(2×1)-reconstructed Si(100) with each dimer capped by one NH2 and one H (NH2 groups all on the same side of the row), reaction Si-H* + MoOCl4 → Si-(MoOCl4·H)*, slab cell with a surface area of 1.18 nm² by r2SCAN+rVV10 => H–Mo separation at the saddle point for the bond that forms 1.93 Å, O–Si separation at the saddle point for the bond that forms 2.18 Å, d_TS(Si–H) of the bond cleaved in the reaction 1.57 Å, lower bound on the magnitude of the imaginary vibrational frequency at the transition state 174 1/cm